DFT results

| Formula | Case | Method | Remark | Segregation energy from a substitutional site in bulk MoSi2 (negative if bound) [eV] |
|---|---|---|---|---|
| Ti on the Mo site at the (103)[010] symmetric tilt grain boundary in C11b MoSi₂ | solute at the Mo site with the most free volume, 1 atom per 0.99 nm² | r²SCAN | not checked against measurements | -0.54 |